DFT results

Within LDA, a sheet of Bi2S2Se [R-3m] (2 layers) is found to have an energy of cleavage of 0.22 J m-2.
Within HSE06+D3, an atomically thin sheet of monoclinic BiRhBr$_6$ [No. 5] (layer number N = 1) is found to have an energy of cleavage of 0.14 J m-2.
Within r2SCAN+D3(BJ), an atomically thin sheet of monoclinic W$_2$Mo$_3$S$_9$Se [No. 8] (thickness of 2 layers) is found to have an energy of cleavage of 0.48 J m-2.
An atomically thin sheet of hexagonal LaHBr$_2$ [No. 194] (layer number N = 1) was studied in r2SCAN+D3(BJ), where its energy of cleavage equals 0.21 J m-2.
Within HSE06+D3, a sheet of Zr2S3Se [Pmn21] (2 layers) is found to have an energy of cleavage of 0.24 J m-2.
Within r2SCAN+D3(BJ), an atomically thin sheet of orthorhombic NbTe$_5$ [No. 63] (layer number N = 1) is found to have an energy of cleavage of 0.32 J m-2.
A sheet of PtNb2S4Se2 [C2/m] (1 layer) was studied in rVV10, where its energy of cleavage equals 0.45 J m-2.
Within SevenNet-l3i5+D3(BJ) (machine-learned potential), a sheet of ZrS2 [R-3m] (4 layers) is found to have an energy of cleavage of 0.40 J m-2.